PBE run on Ge4BiSb3Te10 [Pm] finished: Ge2Sb2Te5–Ge2Bi2Te5 mixing energy (Cm endmembers as reference) = 1.436 meV per atom
PBE run on δ-TiH2 [Fm-3m], (111) surface, 12.8 Å film finished: work function Φ = 4.15 eV
LDA run on HfSnS4 [C2/m] finished: D(E) averaged from about 0.2 eV below to about 0.2 eV above EF = 0.105 states/eV per atom
PBE run on NbVO5 [Cc], neutral Va_Nb center, 28-atom cell finished: average outward displacement of the defect's nearest neighbors = 0.100 angstrom, displacement d_max of the most displaced host atom = 0.401 angstrom
PW91 run on Ge2Si [Imma] finished: theoretical widest DOS gap near the Fermi level EF = 0.503 eV, theoretical E_LUMO − E_HOMO = 0.503 eV
PBE run on Ag2CuNiIn8 [P422] finished: formation energy = 0.00 eV/atom
rSCAN run on ordered Sb2S0.5Te2.5 [P1] finished: theoretical E_LUMO − E_HOMO = 0.161 eV
WC run on Fe3Al [Fm-3m], In substituting for Al, 1 in 8 (remark: doubtful: it includes the strain energy of another functional's geometry) finished: substitution energy E_sub = 1.64 eV
LDA run on Li12Cl9I2Br [C2/m] finished: average volume per atom = 17.5 A^3/atom
PBE run on AlIn3N4 [P-43m] (remark: doubtful: it includes the strain energy of another functional's geometry) finished: InN–AlN mixing energy (F-43m endmembers as reference) = 42.10 meV per atom
PBE run on ordered In0.5Ga0.5Bi [P3m1] (remark: without LO-TO splitting) finished: highest phonon wavenumber at q = 0 (without LO–TO splitting) = 167 cm⁻¹
SevenNet-l3i5 (machine-learned potential) run on MgRuN2 [R3m] finished: average volume per atom = 12.7 A^3/atom
r2SCAN+D3(BJ) run on ordered Sn0.75Ge0.25O2 [Immm], F_O center (site 3 of 3), 1 in 16 (remark: doubtful: it includes the strain energy of another functional's geometry) finished: substitution energy E_sub = 0.62 eV
PBEsol run on ordered Cd0.5Zn0.5S [P3m1], (11-20) face, 7.9 Å film finished: ionization potential = 6.13 eV
PBEsol run on L12 Au3Ni finished: average volume per atom = 15.7 A^3/atom
PBE run on Ti3C2Ge [P63/mmc], Zr_Ti center (6-fold site), 1 in 24 finished: D(E) averaged from about 0.4 eV below to about 0.4 eV above EF = 0.299 states/eV per atom
WC run on HfTa2Si6 [C222], (001) face, 13.3 Å film finished: work function Φ = 4.07 eV
HSE06 run on MoSeTe [P63mc], 2D sheet, 1 layer finished: theoretical Eg = 1.87 eV
LDA run on wurtzite ZnSe, (10-10) face, 3.4 Å film finished: ionization potential = 5.77 eV [experiment: ZnSe (F-43m): ionisation energy 6.76 eV]
PBEsol run on BaSi [Cmcm], (001) surface, 16.4 Å film finished: average nearest-neighbor distance = 2.879 angstrom, z_max − z_min of the slab's atomic positions = 14.97 angstrom, separation of the closest pair of atoms = 2.379 angstrom
LDA run on GeBi2Te4 [R-3m], sheet, 1 layer finished: ionization potential = 5.40 eV
HSE06 run on K2TaNbO6 [P4/mmm], neutral H interstitial, 40-atom cell finished: theoretical widest DOS gap near the Fermi level EF = 2.620 eV, theoretical E_LUMO − E_HOMO = 0.000 eV [experiment: undoped KTa0.5Nb0.5O3 (alloy): band gap 3.6 eV]
PET-OMAD-S (machine-learned potential) run on In3NPSb [P3m1] finished: compression modulus = 63 GPa
PBE run on TiSiO4 [C2/m] (remark: doubtful: it includes the strain energy of another functional's geometry) finished: formation energy = -2.68 eV/atom